When MgGeP2 in I-42d is calculated with AMSET without the carriers' screening of phonons (r2SCAN's bands fitted to HSE06's, with spin-orbit coupling), the share of polar phonons in the pure crystal's scattering of holes at 600 K is 91 %, the ratio of the best axis's peak power factor with holes at 600 K by AMSET to the worst axis's at that doping is 1.1, the peak power factor with holes at 600 K by AMSET along the best axis is 22.0 μW/(cm K²), the conductivity with 10¹⁹ holes per cm³ at 600 K by AMSET is 51 S/cm and the mobility with 10¹⁹ holes per cm³ at 600 K by AMSET is 32 cm²/(V s).
We ran AMSET without the carriers' screening of phonons (r2SCAN's bands fitted to HSE06's, with spin-orbit coupling) on Cu2SiSe3 in Cc and found that its share of polar phonons in the pure crystal's scattering of holes at 600 K is 90 %, its ratio of the best axis's peak power factor with holes at 600 K by AMSET to the worst axis's at that doping is 3.5, its peak power factor with holes at 600 K by AMSET along the best axis is 40.5 μW/(cm K²), its conductivity with 10¹⁹ holes per cm³ at 600 K by AMSET is 37 S/cm and its mobility with 10¹⁹ holes per cm³ at 600 K by AMSET is 23 cm²/(V s).
When ScCuSrTe3 in #63 is calculated with AMSET without the carriers' screening of phonons (r2SCAN's bands fitted to HSE06's, with spin-orbit coupling), the share of polar phonons in the pure crystal's scattering of holes at 600 K is 99 %, the ratio of the best axis's peak power factor with holes at 600 K by AMSET to the worst axis's at that doping is 2.3, the peak power factor with holes at 600 K by AMSET along the best axis is 10.6 μW/(cm K²), the conductivity with 10¹⁹ holes per cm³ at 600 K by AMSET is 43 S/cm and the mobility with 10¹⁹ holes per cm³ at 600 K by AMSET is 27 cm²/(V s).
We ran AMSET without the carriers' screening of phonons (r2SCAN's bands fitted to HSE06's, with spin-orbit coupling) on Ge2SeS in P21/m and found that its share of polar phonons in the pure crystal's scattering of holes at 600 K is 88 %, its ratio of the best axis's peak power factor with holes at 600 K by AMSET to the worst axis's at that doping is 2.8, its peak power factor with holes at 600 K by AMSET along the best axis is 31.2 μW/(cm K²), its conductivity with 10¹⁹ holes per cm³ at 600 K by AMSET is 22 S/cm and its mobility with 10¹⁹ holes per cm³ at 600 K by AMSET is 14 cm²/(V s).
When GaZn2LiS4 in #121 is calculated with AMSET without the carriers' screening of phonons (r2SCAN's bands fitted to HSE06's, with spin-orbit coupling), the share of polar phonons in the pure crystal's scattering of holes at 600 K is 95 %, the ratio of the best axis's peak power factor with holes at 600 K by AMSET to the worst axis's at that doping is 1.0, the peak power factor with holes at 600 K by AMSET along the best axis is 14.3 μW/(cm K²), the conductivity with 10¹⁹ holes per cm³ at 600 K by AMSET is 10 S/cm and the mobility with 10¹⁹ holes per cm³ at 600 K by AMSET is 6 cm²/(V s).
We ran AMSET without the carriers' screening of phonons (r2SCAN's bands fitted to HSE06's, with spin-orbit coupling) on Si3As4 in #215 and found that its share of polar phonons in the pure crystal's scattering of holes at 600 K is 45 %, its ratio of the best axis's peak power factor with holes at 600 K by AMSET to the worst axis's at that doping is 1.0, its peak power factor with holes at 600 K by AMSET along the best axis is 135.7 μW/(cm K²), its conductivity with 10¹⁹ holes per cm³ at 600 K by AMSET is 119 S/cm and its mobility with 10¹⁹ holes per cm³ at 600 K by AMSET is 74 cm²/(V s).
When Si2TeS2 in #9 is calculated with AMSET without the carriers' screening of phonons (r2SCAN's bands fitted to HSE06's, with spin-orbit coupling), the share of polar phonons in the pure crystal's scattering of holes at 600 K is 75 %, the ratio of the best axis's peak power factor with holes at 600 K by AMSET to the worst axis's at that doping is 8.6, the peak power factor with holes at 600 K by AMSET along the best axis is 11.3 μW/(cm K²), the conductivity with 10¹⁹ holes per cm³ at 600 K by AMSET is 6 S/cm and the mobility with 10¹⁹ holes per cm³ at 600 K by AMSET is 4 cm²/(V s).
We ran AMSET without the carriers' screening of phonons (r2SCAN's bands fitted to HSE06's, with spin-orbit coupling) on ternary skutterudite Ge3Ir2S3 in R-3 and found that its share of polar phonons in the pure crystal's scattering of holes at 600 K is 98 %, its ratio of the best axis's peak power factor with holes at 600 K by AMSET to the worst axis's at that doping is 1.1, its peak power factor with holes at 600 K by AMSET along the best axis is 9.5 μW/(cm K²), its conductivity with 10¹⁹ holes per cm³ at 600 K by AMSET is 173 S/cm and its mobility with 10¹⁹ holes per cm³ at 600 K by AMSET is 108 cm²/(V s).